Computed values

r2SCAN+rVV10 gives Br on Te's site in trigonal Te (P3121) a distance from the Br atom to its nearest neighbour, Te (charge +1) of 2.92 Å, a displacement of the Br atom from the lattice site (charge +1) of 0.50 Å, a distance from the Br atom to its nearest neighbour, Te (charge 0) of 2.77 Å, a displacement of the Br atom from the lattice site (charge 0) of 0.44 Å, a distance from the Br atom to its nearest neighbour, Te (charge -1) of 2.73 Å and a displacement of the Br atom from the lattice site (charge -1) of 0.55 Å.